DFT-PBEsol predicts that Ge<sub>3</sub>N<sub>4</sub> [I-43d] has a calculated smallest direct gap of 1.783 eV. DFT (LDA) predicts that ferroelectric LiTaO3 [R3c] has a calculated smallest direct gap of 3.707 eV. Experiment gives it a smallest direct gap of 4.9 eV (298 K). PBE+D3 gives CdI2-type SiS<sub>2</sub> [P-3m1] a calculated smallest direct gap of 1.974 eV. B3PW91 gives ScYO<sub>3</sub> [P3m1] (at 10 GPa) a calculated smallest direct gap of 6.265 eV. HSEsol predicts that TiO<sub>2</sub> [P3<sub>2</sub>21] has a calculated smallest direct gap of 5.024 eV. When TiO2 (anatase, I41/amd) is measured, the smallest direct gap is 3.5 eV. GW (G₀W₀@PBEsol) gives ordered Si<sub>0.5</sub>Ge<sub>0.5</sub> [Pmma] a calculated smallest direct gap of 1.044 eV. DFT-PBEsol gives Si2CGe [I-42d] (-1% biaxial strain in the (001) plane) a calculated smallest direct gap of 0.471 eV. BLYP gives ordered AlP<sub>0.8</sub>As<sub>0.2</sub> [R3m] a calculated smallest direct gap of 2.441 eV. HSE06@PBE predicts that LaSb<sub>3</sub>O<sub>8</sub> [Cm] has a calculated smallest direct gap of 3.564 eV. DFT (LDA) predicts that ordered AlP<sub>0.5</sub>As<sub>0.5</sub> [P3m1] (uniaxially strained by -1% along [0001]) has a calculated smallest direct gap of 1.761 eV. DFT-HSE06 gives TiSi<sub>5</sub>N<sub>8</sub> [Pm] a calculated smallest direct gap of 3.660 eV. DFT-PBEsol gives ScZnInO<sub>4</sub> [R3m] ((0001) plane strained biaxially by +2%) a calculated smallest direct gap of 1.691 eV. DFT-PBEsol gives ordered ZnS<sub>0.25</sub>Se<sub>0.375</sub>Te<sub>0.375</sub> [Pm] ((001) biaxial strain, ε<sub>∥</sub> = -4.5%, ε<sub>⊥</sub> = 0) a calculated smallest direct gap of 0.250 eV. mBJ predicts that ordered YTa<sub>0.5</sub>Nb<sub>0.5</sub>O<sub>4</sub> [C2] (uniaxially strained by +1.5% along [010]) has a calculated smallest direct gap of 4.712 eV. DFT-HSE06 predicts that cubic Y2O3 [Ia-3] has a calculated smallest direct gap of 5.776 eV. In the lab, it shows a band gap of 5.6 eV (approximate value). SCAN gives alpha-MgSO<sub>4</sub> a calculated smallest direct gap of 6.454 eV.